DFT results

[mBEEF] MgAs2 in No. 98: calculated maximum bandgap in the neighbourhood of the Fermi energy = 1.444 eV, calculated occupied-unoccupied gap = 1.444 eV
[DD-r2SCANH] YSc2In3N6 in No. 47, P at the N position (next to 2 In and 4 Sc), 1 in 12: calculated maximum bandgap in the neighbourhood of the Fermi energy = 0.615 eV, calculated occupied-unoccupied gap = 0.615 eV
[HISS] Cd6SnSi5P9As3 in P1, far pair: calculated maximum bandgap in the neighbourhood of the Fermi energy = 2.193 eV, calculated occupied-unoccupied gap = 2.193 eV
[vdW-DF2] CuBSSe in No. 9, Br at the S position, 1 in 10: calculated maximum bandgap in the neighbourhood of the Fermi energy = 0.951 eV, calculated occupied-unoccupied gap = 0.362 eV
[HISS] TiVRhGa in No. 216, Ag at the Rh position, 1 in 8: calculated maximum bandgap in the neighbourhood of the Fermi energy = 0.912 eV, calculated occupied-unoccupied gap = 0.912 eV, total spin magnetic moment of the cell = 26 μB, highest spin magnetic moment among all atomic sites = 2.642 μB
[r2SCAN50] RaSr2F6 in No. 139, neutral vacant Ra site, 36-atom cell: calculated maximum bandgap in the neighbourhood of the Fermi energy = 8.026 eV, calculated occupied-unoccupied gap = 1.929 eV, total spin magnetic moment of the cell = 2 μB, highest spin magnetic moment among all atomic sites = 0.456 μB
[PBEsol+U] Ni2GeO4 in No. 227: calculated maximum bandgap in the neighbourhood of the Fermi energy = 2.140 eV, calculated occupied-unoccupied gap = 2.140 eV
[HSE] Zn2VO4 in Imma, Al substituting for Zn (6-fold site), 1 in 8 (remark: doubtful): calculated maximum bandgap in the neighbourhood of the Fermi energy = 1.591 eV
[GGA-PBEsol] K2BaMnV2O8 in P-3m1, neutral Mn-on-V antisite, 28-atom cell: calculated maximum bandgap in the neighbourhood of the Fermi energy = 0.781 eV, calculated occupied-unoccupied gap = 0.781 eV
[HISS] Ni2SiO4 in No. 227, Hf at the Ni position, 1 in 8 (remark: doubtful): calculated maximum bandgap in the neighbourhood of the Fermi energy = 2.075 eV
[DD-r2SCANH] Be3Zn3SeTe5 in No. 156: calculated maximum bandgap in the neighbourhood of the Fermi energy = 2.201 eV, calculated occupied-unoccupied gap = 2.201 eV
[HSE] YPb2SbO6 in No. 12, Ba at the Y position, 1 in 4: calculated maximum bandgap in the neighbourhood of the Fermi energy = 3.159 eV, calculated occupied-unoccupied gap = 0.000 eV
[HSE] NaBaScSi2O7 in No. 11, neutral vacant O site (site 4 of 5), 24-atom cell: calculated maximum bandgap in the neighbourhood of the Fermi energy = 3.927 eV, calculated occupied-unoccupied gap = 3.927 eV
[HSE] ordered W0.5Mo0.5S0.5Se1.5, neutral vacant Se site (site 1 of 3) in a sheet, 36-atom cell: calculated maximum bandgap in the neighbourhood of the Fermi energy = 1.556 eV, calculated occupied-unoccupied gap = 1.556 eV
[r2SCAN0] ZrNbNO3 in P21, neutral O vacancy (next to 2 Nb and 1 Zr), 24-atom cell: calculated maximum bandgap in the neighbourhood of the Fermi energy = 2.253 eV, calculated occupied-unoccupied gap = 1.815 eV
[GGA-PBEsol] Ga2Al2PAs3 in Amm2: calculated maximum bandgap in the neighbourhood of the Fermi energy = 1.120 eV, calculated occupied-unoccupied gap = 1.120 eV